Within BLYP, Cd4Te3Se in P-43m (remark: doubtful: it includes the strain energy of another functional's geometry) is found to have an energy of mixing from CdTe and CdSe in the F-43m structure of 10.46 meV/atom.